Computed values

| formula | symmetry | method | remark | result |
|---|---|---|---|---|
| V$_3$CrB$_4$ (vanadium chromium boride) | Pmm2 | r²SCAN | - | compression modulus 295 GPa |
| La2MgAlTe5 | Cmc21 | r²SCAN+rVV10 | - | resistivity × MFP, worst axis 564 ×10⁻¹⁶ Ω m² |
| LaMnInS3 | P2_1/m | r²SCAN + spin-orbit coupling | - | anisotropy constant K 0.064 MJ/m³; E$_{MAE}$ 0.059 meV per magnetic atom |
| Rb$_2$Er$_2$ZrS$_6$ (rubidium erbium zirconium sulfide) | C2/m | r²SCAN+rVV10 | - | effective hole mass parallel to b 0.54 m₀; hole eff. mass (a direction) 0.56 m₀; effective hole mass along the ab-plane normal 21 m₀ |
| Pd5Pt6Zn | Immm | r²SCAN | metallic, and in good metals electrons carry most of the heat | B/G 3.75; speed of longitudinal sound waves 4.30 km/s; S-wave velocity V$_S$ 1.91 km/s; average sound velocity 2.15 km/s; Debye temperature T$_D$ 260 K; κ$_{min}$ 0.74 W m⁻¹ K⁻¹ |
| KFe(SO4)F | C2/c | r²SCAN+U | - | E$_{form}$ -2.0 eV/atom |
| WTeSe | P-6m2 | r²SCAN+rVV10 | - | mean W Bader volume 15.5 Å3; mean Te Bader volume 28.5 Å3; mean Se Bader volume 25.1 Å3 |
| intermetallic BaLaMg$_2$Ru | P4/mmm | r²SCAN | - | average Ba Bader charge 0.92 e; average La Bader charge 0.83 e; average Mg Bader charge 0.90 e; average Ru Bader charge -3.55 e |